Calculated properties

Formula & Symmetry & Theory & Incompressibility [GPa] \\
\hline
YLaAl2Si2 & P-3m1 & PET-OMAD-S (machine-learned potential) & 79 \\
CuAl$_{4}$Si (copper aluminum silicide) & R$\bar{3}$m & DFT-PBEsol & 90 \\
Sc6InGaN8 & R3m & DFT-PBEsol & 210 \\
ordered AgBSe$_{0.5}$Te$_{1.5}$ & C2 & MACE-MPA-0 (machine-learned potential) & 50 \\
WSi3C4 & Amm2 & HSE12s & 234 \\
W2IrPt & Cmmm & PET-OMat-S (machine-learned potential) & 303 \\
ZnAc$_{2}$O$_{4}$ (zinc actinium oxide) & I4/mmm & hybrid DFT (HSE06) & 145 \\
Ba$_{2}$LuAsO$_{6}$ & Fm$\bar{3}$m & vdW-DF2 & 127 \\
NaRhSSe & R3m & PET-OMAD-S (machine-learned potential) & 47 \\
Li2CdI4 & I-42m & B3LYP+SOC & 8 \\
In2SiGeS6 & Cm & MACE-MPA-0+D3(BJ) (machine-learned potential) & 36 \\
SrIn$_{2}$S$_{4}$ (strontium thioindate) & I422 & PET-MAD-S 1.6+D3(BJ) (machine-learned potential) & 37 \\